low-cristobalite SiO₂ (101) facet carrying trimethylsilyloxy groups at 2.4/nm² and OH at 2.4/nm², surface O atom (bonded to H and Si, and to Ga of the adsorbate; 3.3 Å below the adsorbate-free surface's top heavy atom) beside intact adsorbed GaCl3, adsorbed at a surface density of 0.61 × 10¹⁴ per cm² by r2SCAN ΔSCF on r2SCAN+rVV10 geometries (remark: its lab check passed, but had no case like this; one of several forms of this termination) => O 1s BE (vs. E_vac of the adsorbate-free surface, one-point calibration to experiment) 539.26 eV, binding energy offset of the oxygen 1s photoemission peak from the substrate's own peak 2.00 eV, initial-state component of the O 1s binding energy shift with respect to the substrate line 1.98 eV, core-hole screening contribution to the O 1s BE shift relative to the substrate signal 0.02 eV
bare (001) surface of monoclinic HfO₂, surface O atom (bonded to 2 Hf, and to Si of the adsorbate; 0.1 Å below the adsorbate-free surface's top heavy atom) beside intact adsorbed trisilylamine, adsorbed at a surface density of 0.95 × 10¹⁴ per cm² by HSE06 ΔSCF on r2SCAN+rVV10 geometries (remark: its lab check passed, but had no case like this; the surface is metastable, as it has a lower form; at best metastable, as a reacted form is lower; a bond of the surface opens) => O 1s BE (vs. E_vac of the adsorbate-free surface, one-point calibration to experiment) 536.82 eV, binding energy offset of the oxygen 1s photoemission peak from the substrate's own peak 0.78 eV
hydroxylated α-Al₂O₃ (0001) facet with bridge-bonded OH at a surface concentration of 15.3/nm², surface O atom (bonded to H and 2 Al, and to Hf of the adsorbate; donating 2 H bonds to O; level with the adsorbate-free surface's top heavy atom) beside the adsorbed product of the step O-H* + HfI4 → O-HfI3* + HI, adsorbed at a surface density of 0.73 × 10¹⁴ per cm² by r2SCAN ΔSCF on r2SCAN+rVV10 geometries (remark: its lab check passed, but had no case like this; the product may have lower forms) => O 1s BE (vs. E_vac of the adsorbate-free surface, one-point calibration to experiment) 536.29 eV, binding energy offset of the oxygen 1s photoemission peak from the substrate's own peak 2.05 eV, initial-state component of the O 1s binding energy shift with respect to the substrate line 1.86 eV, core-hole screening contribution to the O 1s BE shift relative to the substrate signal 0.19 eV
OH-terminated m-ZrO₂(1̄11) (4.5 bridging OH nm⁻²), O atom (bonded to C, and to Zr of the surface) of intact adsorbed CoCp(CO)2, adsorbed at a surface density of 0.75 × 10¹⁴ per cm² by HSE06 ΔSCF on r2SCAN+rVV10 geometries (remark: its lab check passed, but had no case like this; less sure, as electrons probably drifted into a level that the hole pulls down) => O 1s BE (vs. E_vac of the adsorbate-free surface, one-point calibration to experiment) 538.71 eV, binding energy offset of the oxygen 1s photoemission peak from the substrate's own peak 4.08 eV